DFT results

With HSE, we obtain for the point defect V$_\text{O}$ in Al$_2$BaSb$_2$O$_7$ in R32 (18f (-0.0, 0.59, 0.07)) (remark: further charges may be stable) an ε(2+/0) − E$_v$ of 1.82 eV, an E$_c$ − ε(2+/0) of 2.62 eV, an ε(0/-) − E$_v$ of 4.33 eV and an E$_c$ − ε(0/-) of 0.11 eV.
Calculations on La vacancy in La4Si2O7Se3 in I41/amd (site 16h at 0 0.01 0.33) with DD-RSH-CAM yield an ε(-/3-) − E$_v$ of 1.09 eV and an E$_c$ − ε(-/3-) of 2.80 eV.